First-principles data

Formula	Space group	Method	Volume per atom [Å3/atom]
CaGe₂P₂	#166	rVV10	21.9